First-principles data

trigonal CdZn₂S₂Te [#156], neutral V_S defect (next to 1 Cd and 3 Zn), 24-atom supercell, referenced to the pure elements
functional: vdW-DF3-opt2
remark: doubtful: it includes the strain energy of another functional's geometry
ΔEf: 3.13 eV

Sc2Rh5CuB2 [P4/mbm], neutral Cu-on-Rh antisite (4-fold site), 40-atom cell, from the pure elements
functional: r2SCAN meta-GGA
ΔEf: 1.19 eV